Calculated properties

Zr<sub>3</sub>Al<sub>2</sub>O(001) (P4<sub>1</sub>32), slab thickness = 5.5 Å
functional: r²SCAN+rVV10
ionization potential: 3.5 eV

Al<sub>5</sub>N<sub>4</sub>P (I-4m2)
functional: LDA
density of states within about 0.4 eV of the Fermi level: 0.066 states/eV per atom

Ag<sub>2</sub>GeSSe<sub>2</sub> (Cmc2<sub>1</sub>)
functional: r²SCAN+D3(BJ)-ATM
energy of formation: -0.3 eV per atom

TiV5 (Cmmm)
functional: MACE-MPA-0 (machine-learned potential)
energy of formation: 0.0 eV per atom

MoNi<sub>2</sub>(001) (I4/mmm), slab thickness = 5.4 Å
functional: vdW-DF3-opt1
work function: 4.4 eV

RhAl<sub>8</sub>(100) (I4/mmm), slab thickness = 12.6 Å
functional: GGA-PBEsol
work function: 4.0 eV

V<sub>3</sub>Mo(010) (Cmcm), slab thickness = 8.4 Å
functional: PET-OMAD-S (machine-learned potential)
surface energy: 2.6 J/m²

SrRh<sub>6</sub>SiAs<sub>3</sub> (P-6m2)
functional: GGA-PBEsol
density of states within about 0.4 eV of the Fermi level: 0.442 states/eV per atom

Ba<sub>2</sub>Ag<sub>2</sub>Se<sub>3</sub> (P-1), Pb<sub>Ag</sub> defect (site 2 of 2), 1/8 substitution
functional: HSE
substitution energy: 1.3 eV

In<sub>3</sub>Sn<sub>5</sub> (Pmmm), V<sub>Sn</sub><sup>×</sup> defect (site 2 of 4), 32-atom supercell, In-rich conditions
functional: LDA
defect formation energy: 0.4 eV

Ti<sub>5</sub>Ta<sub>2</sub>Nb (Fmm2), V<sub>Ti</sub><sup>×</sup> defect (site 1 of 3), supercell size: 32 atoms
functional: r²SCAN
mean outward shift of the defect site's first shell of neighbours: -0.066 Å
largest shift of a host atom: 0.196 Å

La<sub>2</sub>O<sub>3</sub> (lanthanum oxide) (R-3c), (0001) facet, slab thickness = 10.3 Å
functional: HISS+SOC
calculated smallest direct gap: 3.391 eV
lab value: La2O3 (C-form, Ia-3): optical gap 5.6 eV (film, onset of strong absorption, UV absorption edge)

ScPt<sub>6</sub>Al (P4/mmm)
functional: r²SCAN
lattice constant a: 3.944 Å
lattice constant c: 7.835 Å

PdAuIn<sub>4</sub> (P4/mmm)
functional: HISS
calculated band gap: 0.0 eV

CsReCl<sub>6</sub>(11-20) (R-3), slab thickness = 14.0 Å
functional: GGA-PBEsol
net moment: 0.2 μB per atom

Ca<sub>3</sub>Mg<sub>2</sub>Ga (Cmmm)
functional: r²SCAN
lattice constant a: 5.297 Å
lattice constant b: 16.08 Å
lattice constant c: 8.040 Å
density: 2.314 g/cm³
mean distance to the nearest neighbour: 3.236 Å
shortest distance between two atoms: 3.133 Å